Computed values

Formula	Case	Theory	Remark	Eb/n relative to isolated adatoms (positive = attractive) [eV]	Energy to remove one atom from the cluster as an isolated adatom [eV]
supported Mg_6 cluster on bare m-HfO2(-111)	lowest form found, unreacted with the surface	rev-vdW-DF2	the same calculation in r2SCAN+rVV10 missed its lab check; a larger cell may hold a lower, longer shape; rests on an intact structure that is metastable against reacting with the surface; a cluster changed between flat and heaped in this method	0.17	-0.12